Computed values

Compound & Symmetry & Case & Functional & Remark & Result \\
\hline
SiO2 on Si(110) & - & Si dangling bond (backed by three Si, a centre of the Pb family) near the interface, 0.8 Å into the Si from interface 2, total charge 0, reaction: Si• + H2 → Si-H + H & r2SCAN & one path at one site in one model; the released atom ends up bonded, not free; only H's modes are counted; the same calculation in HSE06 missed its lab check & ZPE correction to the forward barrier (H) -0.100 eV; change in forward barrier height due to zero-point energy, deuterated -0.071 eV; change in reverse barrier height due to zero-point energy, H case -0.135 eV; zero-point vibrational energy correction to the reverse activation barrier, deuterium isotope -0.096 eV; ZPE correction to the reaction energy (H) 0.035 eV; reaction ZPE change, products minus reactants, with D 0.025 eV \\
free-standing 2H-WSe$_{2}$ monolayer with an adsorbed Br atom & - & - & dielectric-dependent range-separated hybrid r²SCAN & a charge is only barely stable; such values missed their lab check & (+1/0) CTL above the VBM 0.04 eV; (+1/0) CTL below the CBM 2.54 eV; vacuum-aligned ε(+1/0) -5.73 eV \\
unpassivated monoclinic WO$_{3}$(001) surface & - & reaction MoO2Cl2 → MoO2Cl* + Cl* (dissociative adsorption), in-plane supercell area 1.08 nm² & transition-state theory on ωB97M-V//r²SCAN+rVV10 & r2SCAN+rVV10 missed its lab check on barriers & log10(rate/s⁻¹) per free site from the gas at 1 Torr, 300 °C 3.8; log10(rate/s⁻¹) per free site from the gas at 1 Torr, 400 °C 3.2; common logarithm of the rate constant in s⁻¹ for the adsorbed reactant to cross the barrier at 100 °C 4.8; common logarithm of the rate constant in s⁻¹ for the adsorbed reactant to cross the barrier at 200 °C 6.3; common logarithm of the rate constant in s⁻¹ for the adsorbed reactant to cross the barrier at 300 °C 7.2; common logarithm of the rate constant in s⁻¹ for the adsorbed reactant to cross the barrier at 400 °C 7.8 \\
RhF$_{2}$ + H⁺ + 2e⁻ channel in the electron ionization of gas-phase RhHF$_{2}$ & - & - & ωB97M-V//ωB97X-D3(BJ) & not checked against measurements & thermodynamic energy threshold E$_{thr}$ at 0 K 15.44 eV \\
WOCl$_{4}$* + H* -> WOCl$_{3}$* + HCl* step on the Si-terminated tetragonal WSi$_{2}$(112) slab & - & - & r²SCAN+rVV10//rev-vdW-DF2 & this method puts whole depositions too far uphill; the surface itself rearranges & ΔE$_{r}$ (each adsorbed species calculated separately) 0.67 eV \\
In4AsP3 & P-43m & Sb on P's site, an ordered alloy, in the growth that favours it most, with chemical potentials relative to the elements of -0.41 eV for Sb and -0.7 eV for P & r²SCAN+rVV10 with HSE06 band edges & not checked against measurements & charge-state 0 formation energy (E$_{F}$ at the VB maximum) 0.28 eV; defect formation enthalpy with the Fermi energy at midgap 0.28 eV \\
amorphous InGaZnO4 of low density (5.24 g/cm³) & - & In atom (bonded to 5 O; 2.60 Å from the defect) at interstitial H (charge -1; as a hydroxyl; nearest metals Ga at 2.5 Å, In at 2.6 Å, In at 2.9 Å, Ga at 2.9 Å and In at 3.0 Å) & LAK on r²SCAN geometries & such values missed their lab check, which had only other elements; a learned potential made the glass; metals trap two of the electrons, and in HSE06 such forms are almost never as stable as charge +1; includes a lasting rearrangement of the glass & QCC C_Q for In-115 -200 MHz \\
gas-phase dissociation WOCl4(PMe3) → WOCl3(PMe3) + Cl & - & - & r²SCAN-D4//ωB97X-D3(BJ) & not checked against measurements & 0 K bond dissociation energy 2.44 eV \\